| formula | symmetry | case | functional | calculated band gap [eV] |
|---|---|---|---|---|
| ordered MgS₀.₅Te₀.₅ | P3m1, no. 156 | - | DD-r2SCANH | 3.12 |
| ZnCaSr₄(101) | P4/mmm, no. 123 | 11.5 Å film | HSE06 hybrid DFT | 0.00 |
| ZnCu₅Au₄(110) | C2/m, no. 12 | 11.2 Å film | HSEsol | 0.00 |
| ordered Mg₀.₅Cd₀.₅S(100) | P4̄m2, no. 115 | 10.2 Å film | HSE06 hybrid DFT | 3.16 |
| MoV₁₀ | C2/m, no. 12 | - | HSE06 hybrid DFT | 0.00 |
| Mo₂WTa₃(100) | Cmmm, no. 65 | 6.9 Å film | r2SCAN meta-GGA | 0.00 |
| AlCuCo | P2₁/m, no. 11 | - | HSE03 | 0.00 |
| TiWO₄(110) | I4₁md, no. 109 | 11.9 Å film | HSE06 hybrid DFT | 0.00 |
| CuBaSi(100) | P4/nmm, no. 129 | 8.3 Å film | HSE12+SOC | 0.00 |
| CdAg₂SiTe₄ | Fmm2, no. 42 | - | HSEsol | 1.02 |
| NiSrGe₂(100) | Cmmm, no. 65 | 8.3 Å film | HSE06 hybrid DFT | 0.00 |
| PdHf₂P₂ | P6₃/mmc, no. 194 | - | DFT (PBEsol) | 0.00 |